Formula & Space group & Case & Method & Remark & Highest zone-center phonon [cm-1] \\
\hline
rhombohedral MoNaCl$_{6}$ & R$\bar{3}$ & uniaxial strain ε = +2% along [0001] & PET-OMat-S (machine-learned potential) & without LO-TO splitting & 344 \\